Compound; Symmetry; System; Functional; Total spin population on the In atoms [electrons]; Total spin population on the P atoms [electrons]; Total spin population on the Si atoms [electrons]
cubic InP; F-43m; In-site vacancy adjacent to Si substituting for In, q = -1, S = 1/2, approximately C1 symmetry; DD-PBE0 on HSE06 geometries; 0.05; 0.95; 0.00